Calculated properties

We ran r2SCAN with HSE06's shift on a-Ge₄₄Te₂₄Se₁₈S₁₄ (remark: a learned potential made the glass; this method failed a lab check: Tauc gap, between like materials) and found that its theoretical Tauc gap is 0.797 eV. When a-SnO₂-MgO-In₂O₃ (molar ratio 72.6:22.1:5.3) is calculated with r2SCAN with HSE06's shift (remark: a learned potential made the glass), the refractive index at 633 nm is 2.026.